Simulation summary

Calculations on the SiH3Cl/Mo(111) adsorption system with r²SCAN+rVV10//rev-vdW-DF2 (remark: the same calculation in rev-vdW-DF2 missed its lab check on binding energies; some starts fell apart, so it may be short-lived) yield a Gibbs adsorption energy within the harmonic approximation at 200 °C and 10 Pa of -1.03 eV, a Gibbs adsorption energy within the harmonic approximation at 300 °C and 10 Pa of -0.79 eV and a Gibbs adsorption energy within the harmonic approximation at 400 °C and 10 Pa of -0.55 eV.

With r²SCAN+rVV10, we obtain for hexagonal Al0.67Sc0.33N (layered, basal planes fixed flat) with site occupancies of 2.08% Be (cation) and 2.08% O (anion) (stress-free, one quasi-random Al31Sc16BeN47O cell) an ECN(N) of 4.5, a mean bond length around N of 2.003 Å, an ECN(O) of 4.5 and a mean bond length around O of 2.133 Å.

With ωB97X-D3(BJ), we obtain for gaseous SeH(vinyl)⁻ (doublet, anion of: hydrido(vinyl)selenium) (remark: the ion is at best metastable) a distance from central Se to ligand H of 1.464 Å, a distance from central Se to ligand C of 2.630 Å and a θ(C–Se–H) of 80 deg.

With a collision-limit estimate on ωB97M(2)//PBE0-D3(BJ), we obtain for the gas-phase reaction AlMe2(CH2tBu) → AlMe2 + CH2tBu (remark: not checked against measurements) a log10(k∞,max/s⁻¹) at 200 °C of -17.5, a log10(k∞,max/s⁻¹) at 300 °C of -11.0 and a log10(k∞,max/s⁻¹) at 400 °C of -6.4.

With r²SCAN ΔSCF, we obtain for a P atom occupying a Hf lattice site in baddeleyite-type hafnium(IV) oxide (charge +1, atom: O with 1 P at 1.56 Å and 2 Hf at 2.26 to 2.27 Å, 1.6 Å from the defect) (remark: such values missed their lab check) an O 1s XPS chemical shift vs. the equivalent site in the defect-free crystal of 2.25 eV, an O 1s core-level shift with respect to the site-averaged pristine bulk value of 2.01 eV, an initial-state O 1s binding-energy shift with respect to the corresponding site in the pristine crystal of 1.64 eV and a core-hole screening component of the oxygen 1s XPS chemical shift vs. the same crystallographic site in the defect-free crystal of 0.61 eV.

Calculations on the aqueous conversion of C6H6O7²⁻ (singlet, closed by a hydrogen bond from an acidic OH to another of its oxygens, protonated at alcohol O and carboxyl O) to C6H6O7²⁻ (singlet, protonated at alcohol O and carboxyl O) (ligand, in any protonation state: citrate) with ωB97M-V/SMD//B3LYP-D4 with 12 explicit outer waters and a learned potential's vibrations (remark: not checked against measurements; unsure by about 10 kJ/mol) yield a standard Gibbs energy difference (products − reactants) at 25 °C of 7.0 kJ mol⁻¹.

With ωB97M-V//ωB97X-D3(BJ), we obtain for gaseous OsOF2 (name: difluorooxoosmium) (remark: not checked against measurements) a vertical ionisation energy (VIE) of 10.13 eV, an adiabatic IP of 9.94 eV, an electron affinity (vertical) of 1.69 eV and an EA (adiabatic) of 2.32 eV.

With r²SCAN+rVV10, we obtain for Ni(EtCp)2 adsorbed on α-cristobalite SiO2(101) with 4.9 single silanols per nm² (coverage 0.61 per nm², intact) a surface preparation energy (distortion to the adsorption geometry) of 0.14 eV, a distortion energy of the adsorbate, E_dist,ads of 0.02 eV, an interaction energy of the deformed adsorbate and surface of -1.07 eV and a nonlocal vdW term of the adsorption energy of -0.50 eV.

Calculations on an O atom (neighbours Ga at 1.82 Å (which has 4 O), Ga at 1.88 Å (4 O), In at 2.15 Å (4 O); 2.87 Å from the defect) at an O vacancy (charge +1; the missing O was bonded to 1 In and 3 Ga; nearest metals In at 2.0 Å, Ga at 2.1 Å, Ga at 2.2 Å, Ga at 2.4 Å and Ga at 3.1 Å) in a-InGaO (In:Ga = 1:2) with DFT-r2SCAN (remark: not checked against measurements; a learned potential made the glass; this form is never the stable one in HSE06) yield a Fermi contact coupling A_iso of ¹⁷O of -112 MHz, a smallest-magnitude ¹⁷O A-tensor principal component of -100 MHz, a ¹⁷O hyperfine coupling A_yy (intermediate-magnitude principal value) of -101 MHz and a ¹⁷O hyperfine coupling A_zz (largest-magnitude principal value) of -135 MHz.

Calculations on the gas-phase reaction TaCl4(NHEt) → TaCl4 + NHEt with ωB97M-V//PBE0-D3(BJ) (remark: not checked against measurements) yield a bond dissociation enthalpy, ΔH_298 of 322.7 kJ mol⁻¹, a reaction free energy at 298 K and 1 bar of 268 kJ mol⁻¹, a reaction free energy at 500 K and 1 bar of 230 kJ mol⁻¹ and a reaction free energy at 700 K and 1 bar of 192 kJ mol⁻¹.

With DFT-r2SCAN, we obtain for Ti on Hf's site in a stack of amorphous HfO2 and amorphous SiO2 between TiN(001) electrodes with 1.7 more O per nm² (2.1 Å from the electrode's outer plane at interface 1 (with the amorphous HfO2), at a site bonded to 1 N + 6 O, 8.6×10¹³ per cm²) (remark: one site in one model; includes a wider rearrangement of the stack; only its sign was checked against measurements) an electron Schottky barrier shift (positive if the effective work function rises) of -0.02 eV.

With rev-vdW-DF2//r²SCAN+rVV10, we obtain for pyridine adsorbed on bare β-Si3N4(0001) (coverage 0.67 per nm², intact) (remark: not checked against measurements; the surface is metastable, as it has a lower form) an E_ad (negative values indicate attraction to the surface) of -4.51 eV.

With HSE06-D3(BJ) on r²SCAN+rVV10 geometries, we obtain for one CO2 molecule on a substrate-free single-layer h-BN nanosheet with a triangular N-centered tetravacancy lined by 6 O atoms in place of the original rim atoms (at the transition state for passing through) a calculated E_gap(Γ) for a sheet supercell of 68 atoms of 5.88 eV.

With RPBE//rev-vdW-DF2, we obtain for the surface step RuH2(PF3)4* + H* ⟶ RuH(PF3)4* + H2* on RuSi(110) with the CsCl structure and mixed Ru/Si termination (remark: this method puts whole depositions too far uphill) a reaction energy relative to isolated adsorbed species, without coadsorbate interactions of -0.01 eV.

Calculations on interstitial Na in anatase TiO2 in I41/amd with DFT-HSE06 (remark: a lower state may be missing; this method missed its lab check) yield a highest stable charge q of 1 e and a lowest thermodynamically stable charge state of 0.00 e.

Calculations on the reaction Mo(MeCp)(CO)2(NO) → O* + C8H7MoNO2* (Mo(MeCp)(CO)2(NO) = dicarbonyl(methylcyclopentadienyl)(nitrosyl)molybdenum) on clean W(110) (1.13 nm² cell) with optB88-vdW//r²SCAN+rVV10 (remark: not checked against measurements) yield an E(adsorbed products) − E(separated reactants) of -9.91 eV.